First-principles data

compound & symmetry & system & method & remark & result \\
\hline
Mg₃Au₂Bi intermetallic & No. 123 & - & r²SCAN & - & crystal density 9.09 g/cm³; formation energy with respect to competing phases 62 meV/atom; crystal binding energy relative to isolated atoms 2.81 eV per atom; electronic density of states at the Fermi level N(E_F) 0.30 per eV per atom \\
Tl2P2S6 & Immm & - & G0W0@r2SCAN (with r2SCAN's spin-orbit coupling added) & - & calculated direct bandgap E_g,dir (G0W0 with SOC) 3.01 eV; calculated E_g,dir − E_g (G0W0+SOC) 0.00 eV \\
tungsten thiotetrachloride (WSCl₄) & No. 79 & - & HSE06 & - & calculated minimum direct energy gap 3.04 eV \\
LiGeCl₃ & No. 148 & gap: HSE06, wavelength: 589, thickness: 500 & an independent-particle absorption spectrum (r2SCAN, shifted to HSE06's gap) & - & Abbe's number 26.5 \\
Rb2HgO2 & R-3m & - & r²SCAN & - & ΔH_f -1.07 eV per atom \\
LiGe₂N₃ & No. 36 & gap: HSE06, wavelength: 589, thickness: 500 & r2SCAN with independent particles and HSE06's gap & - & variation of the optical absorption onset with polarisation 1.03 eV; absorption coefficient at 589 nm 0.00 per μm; photovoltaic efficiency limit for an absorber thickness of 500 nm 5.9 %; IPA optical dielectric constant 4.68 \\
Na₂PtAg₃ intermetallic & No. 166 & - & r²SCAN & - & ΔH_f -0.15 eV per atom \\
RhReAs2Te2 & Pc & - & r2SCAN+rVV10 & - & total (electronic + ionic) dielectric constant 31.9 \\
CrB-type HfAl & - & - & phonons alone in PBEsol, at 300 K & - & electron mean free path λ (300 K) 4.9 nm \\
Ca3GeN & Pm-3m & - & r²SCAN & the magnetic order is undecided & total magnetic moment per atom 0.11 Bohr magnetons per atom \\
cerium thorium oxide (CeThO₄) & No. 123 & temperature: 600 & r²SCAN & - & highest principal lattice thermal conductivity (LTC) at 600 K from an r2SCAN phonon BTE calculation 5.42 W/m·K; mean κ_lat at 600 K with no phonon–isotope scattering (r2SCAN phonon BTE) 5.14 W/m·K; proportion of heat-carrying phonon scattering due to four-phonon interactions in an r2SCAN BTE calculation at 600 K 9 %; Λ at κ_cum/κ_L = 0.5 (r2SCAN phonon BTE, 600 K) 4.9 nm \\
YbCoH3 & Pm-3m & - & r²SCAN & - & total magnetic moment per atom 0.00 Bohr magnetons per atom \\